{"compound": "AuAg3", "system": "slab cut parallel to the (0001) plane, film thickness ~9 Å", "method": "WC", "remark": "doubtful", "DOS near EF (about ±0.2 eV) [states/eV per atom]": 0.194}
{"compound": "Cu", "system": "(110) film, about 10 Å thick, with Fe for the outermost Cu", "method": "DFT (PBEsol)", "spin polarization near EF [%]": -56.21, "maximum spin magnetic moment on a single atom [μB]": 2.898}
{"compound": "FeCo2Ni", "space_group": "P4/mmm", "method": "DFT (PBEsol)", "average volume per atom [A^3/atom]": 10.6}
{"compound": "LaYAl2O6", "space_group": "R32", "system": "Cd substituting for Al, 1 in 8", "method": "DFT (PBEsol)", "net magnetic moment of the simulation cell (spin only) [μB]": 1, "maximum spin magnetic moment on a single atom [μB]": 0.119}